First-principles data

PBEsol on rescaled r2SCAN geometries run on additional H atom in a-W4N, averaged over supercells, no ZPE correction (remark: not checked against measurements; for H in metallic glasses such barriers are mostly above the measured ones; a learned potential made the glass) finished: activation energy of permeation (per atom, from H2 gas) = 0.56 eV, activation energy of diffusion = 0.94 eV
DFT-r2SCAN run on additional Br atom in a-Ta36Si14N50, in one cell, at the highest saddle of the easiest endless path, with nearby atoms Si 2.30, Ta 2.48, N 2.53, Ta 2.60, N 2.63, Ta 2.70, Ta 3.01 Å away, without zero-point energy (remark: not checked against measurements; for H in metallic glasses such barriers are mostly above the measured ones; a learned potential made the glass) finished: activation energy of permeation (per atom, from Br2 gas) = 4.56 eV
RPBE on rescaled r2SCAN geometries run on additional H atom in a-TaC, averaged over supercells, no ZPE correction (remark: not checked against measurements; for H in metallic glasses such barriers are mostly above the measured ones; a learned potential made the glass) finished: activation energy of permeation (per atom, from H2 gas) = 1.21 eV
DFT-r2SCAN run on additional Ar atom in a-Ta4N5, in one cell, at the highest saddle of the easiest endless path, with nearby atoms Ta 2.41, N 2.42, N 2.46, N 2.46, Ta 2.47, N 2.49, N 2.60, N 2.65, Ta 2.79, Ta 2.85, Ta 2.88, Ta 3.06 Å away, without zero-point energy (remark: not checked against measurements; a cell of the glass isn't fully settled; the settled glass's own saddles weren't calculated, which makes the barrier unsure; for H in metallic glasses such barriers are mostly above the measured ones; a learned potential made the glass) finished: activation energy of permeation (per atom, from Ar gas) = 8.50 eV
DFT-r2SCAN run on additional Cl atom in a-Ta50N32O18, in one cell, at the highest saddle of the easiest endless path, with nearby atoms Ta 2.32, Ta 2.43, N 2.53, N 2.54, Ta 2.68, Ta 2.78 Å away, without zero-point energy (remark: not checked against measurements; for H in metallic glasses such barriers are mostly above the measured ones; a learned potential made the glass) finished: activation energy of permeation (per atom, from Cl2 gas) = 2.70 eV
RPBE on rescaled r2SCAN geometries run on an extra C atom in amorphous Ta75Si25, in one cell, at the highest saddle of the easiest endless path, with nearby atoms Si 1.95, Ta 2.04, Ta 2.06, Ta 2.16, Ta 2.46 Å away, without zero-point energy (remark: not checked against measurements; for H in metallic glasses such barriers are mostly above the measured ones; a learned potential made the glass) finished: activation energy of permeation (per atom, from diamond) = 1.13 eV, activation energy of diffusion = 2.62 eV